At the WC level, LiCa2Y3S6 (space group C2/m) (remark: doubtful: it includes the strain energy of another functional's geometry) shows an energy of mixing from CaYS2 and LiYS2 in the R-3m structure of -6.190 meV/atom.